Within HSE06, the vacancy-Ge pair (v_Ga–Ge_Ga) in β-Ga₂O₃ (space group C2/m, monoclinic) (charge 0, spin 1, on the Ga site with 4 O at a mean 1.84 Å and the Ga site with 4 O at a mean 1.84 Å, about C2h symmetry, nucleus: Ga with 6 O at 1.92 to 2.08 Å, 1.98 Å from the atom with the most spin, mean of 4 alike) is found to have a ⁶⁹Ga quadrupolar coupling constant C_Q of 11.5 MHz, an EFG asymmetry parameter η of 0.19, a site spin magnetisation (Voronoi-cell integration) of -0.006 electrons, a s-orbital spin population in the atom's PAW sphere of -0.005 electrons, a p-projected spin magnetization within the atom's PAW sphere of -0.007 electrons and a d-orbital spin population in the atom's PAW sphere of 0.002 electrons.

Within ωB97X-D3(BJ), gaseous SiCl3N(CH3)2 is found to have a molecular dipole moment of 2.63 D.

the gas-phase dissociative electron attachment e⁻ + IrOI2 → IrI2 + O⁻ was studied in ωB97M-V//ωB97X-D3(BJ) (remark: not checked against measurements; unsure, as CCSD(T) disagrees), where its thermochemical onset at 0 K equals 2.66 eV.

single Ru atom on freestanding 1H-phase TaS₂ monolayer with two S vacancies on opposite faces at nearest sites (where the adatom comes to rest) was studied in rev-vdW-DF2 (remark: the same calculation in r2SCAN+rVV10 missed its lab check), where its distance of the atom from the monolayer mid-plane equals 1.19 Å.